Simulation summary

Within r²SCAN+rVV10, a free-standing (001) film of 4 cation layers cut from monoclinic (P21/c) ZrO2 (with 2 × (O replaced by 2 F) on each face per 27 Å² cell) (remark: not checked against measurements) is found to have a Δd_1,2/d_bulk (cation layers counted from the surface, average of both surfaces) of -0.1 % and a Δd_2,3/d_bulk (cation layers counted from the surface, average of both surfaces) of -1.5 %. Within r²SCAN+rVV10, a freestanding HfO2 membrane with (111) faces and 5 cation layers, derived from the monoclinic P21/c polymorph (1 O replaced by 2 Cl apiece on each surface per 49 Å² cell) (remark: not checked against measurements) is found to have a Δd_1,2/d_bulk (cation layers counted from the surface, average of both surfaces) of 0.1 % and a Δd_2,3/d_bulk (cation layers counted from the surface, average of both surfaces) of -0.1 %. Within r²SCAN+rVV10, a freestanding Hf0.5Zr0.5O2 membrane with (100) faces and 6 cation layers, derived from the monoclinic P21/c polymorph (Hf and Zr on alternating planes, each surface covered with 2 HCl per 27 Å² cell) (remark: not checked against measurements) is found to have a Δd_1,2/d_bulk (cation layers counted from the surface, average of both surfaces) of -0.5 %, a Δd_2,3/d_bulk (cation layers counted from the surface, average of both surfaces) of -0.1 % and a Δd_3,4/d_bulk (cation layers counted from the surface, average of both surfaces) of 0.0 %.